DFT results

Task: estimate the r2SCAN+rVV10 result for La<sub>5</sub>InS<sub>4</sub> (I4/m).
Answer: DOS at E<sub>F</sub> 0.40 per eV per atom

Task: estimate the r2SCAN result for Nb3Ru4Ga (R-3m).
Answer: DOS at E<sub>F</sub> 0.72 per eV per atom

Task: estimate the r2SCAN result for CaEu2Ag3Pb3 (P-6m2).
Answer: DOS at E<sub>F</sub> 0.52 per eV per atom

Task: estimate the r2SCAN result for Sr<sub>2</sub>NiB<sub>10</sub> (Pbam).
Answer: DOS at E<sub>F</sub> 0.063 per eV per atom

Task: estimate the r2SCAN result for HfZrPt (Pnma).
Answer: DOS at E<sub>F</sub> 0.62 per eV per atom

Task: estimate the r2SCAN result for Y<sub>2</sub>NiSi<sub>3</sub> (Fmmm).
Answer: DOS at E<sub>F</sub> 0.43 per eV per atom

Q: What does r2SCAN give for LiYPt<sub>2</sub>Ga<sub>2</sub> (P-3m1)?
A: The DOS at E<sub>F</sub> is 0.41 per eV per atom.

Q: What does r2SCAN give for Cu<sub>5</sub>Au<sub>4</sub>Al (P-1)?
A: The DOS at E<sub>F</sub> is 0.29 per eV per atom.

Task: estimate the r2SCAN result for YNi (Cmcm).
Answer: DOS at E<sub>F</sub> 0.74 per eV per atom

Task: estimate the r2SCAN result for MoNiP<sub>8</sub> (P-31c).
Answer: DOS at E<sub>F</sub> 0.14 per eV per atom

Task: estimate the r2SCAN result for CsCu<sub>2</sub>Se<sub>2</sub> (I4/mmm).
Answer: DOS at E<sub>F</sub> 0.52 per eV per atom

Task: estimate the r2SCAN result for Ir<sub>4</sub>InSn<sub>6</sub> (I-42m).
Answer: DOS at E<sub>F</sub> 0.28 per eV per atom